First-principles data

monoclinic HfO2 (P21/c), Cu on Hf's site, net spin 1 μB at charge 0 and 2 μB at charge -1, in a metastable form at charge 0 by DD-r2SCAN (remark: the same atoms are lower as another defect; may be a broken-symmetry spin state; the spin is unsure; from an extrapolated curve; such values missed their lab check) -> Franck–Condon shift d_FC in charge state 0, from the geometry of charge state -1 1.12 eV, Huang–Rhys factor in charge state 0, starting from the geometry of charge state -1 33
4H-SiC (No. 186), Co_Si, at a hexagonal (h) Si lattice site, total spin moment 0 μB in the +1 charge state and 1 μB in the 0 charge state by DD-r2SCAN (remark: a lower electronic state was found; such values missed their lab check) -> Franck–Condon shift d_FC in charge state +1, from the geometry of charge state 0 0.44 eV, Huang–Rhys factor in charge state +1, starting from the geometry of charge state 0 6.4, accepting-mode phonon energy ħΩ for charge state +1, along the +1/0 configuration coordinate 63 meV, Franck–Condon shift d_FC in charge state 0, from the geometry of charge state +1 0.43 eV, Huang–Rhys factor in charge state 0, starting from the geometry of charge state +1 6.4, accepting-mode phonon energy ħΩ for charge state 0, along the +1/0 configuration coordinate 60 meV
beta-Si3N4 (P63/m), interstitial Si, net spin 1 μB at charge -3 and 0 μB at charge -4, in a metastable form at charge -3 by r²SCAN (remark: an unsure charge correction; such values missed their lab check) -> Franck–Condon shift d_FC in charge state -3, from the geometry of charge state -4 1.00 eV, Huang–Rhys factor in charge state -3, starting from the geometry of charge state -4 20, accepting-mode phonon energy ħΩ for charge state -3, along the -3/-4 configuration coordinate 44 meV, Franck–Condon shift d_FC in charge state -4, from the geometry of charge state -3 0.99 eV, Huang–Rhys factor in charge state -4, starting from the geometry of charge state -3 18, accepting-mode phonon energy ħΩ for charge state -4, along the -3/-4 configuration coordinate 48 meV
diamond cubic Si (Fd-3m), Zn on Si's site next to interstitial H, net spin 1 μB at charge 0 and 0 μB at charge -1 by DD-r2SCAN (remark: from an extrapolated curve; such values missed their lab check) -> Franck–Condon shift d_FC in charge state 0, from the geometry of charge state -1 0.10 eV, Huang–Rhys factor in charge state 0, starting from the geometry of charge state -1 4.4
alpha-quartz SiO2 (No. 154), C_Si, net spin moment: 1 μB for charge +1, 0 μB for charge 0 by HSE06 (remark: such values missed their lab check) -> Franck–Condon shift d_FC in charge state 0, from the geometry of charge state +1 2.92 eV
alpha-GaN, V_Ga-V_N pair, net spin moment: 1 μB for charge -1, 0 μB for charge -2 by HISS (remark: such values missed their lab check) -> Franck–Condon shift d_FC in charge state -1, from the geometry of charge state -2 0.70 eV, Huang–Rhys factor in charge state -1, starting from the geometry of charge state -2 16, accepting-mode phonon energy ħΩ for charge state -1, along the -1/-2 configuration coordinate 39 meV, Franck–Condon shift d_FC in charge state -2, from the geometry of charge state -1 0.74 eV, Huang–Rhys factor in charge state -2, starting from the geometry of charge state -1 16, accepting-mode phonon energy ħΩ for charge state -2, along the -1/-2 configuration coordinate 42 meV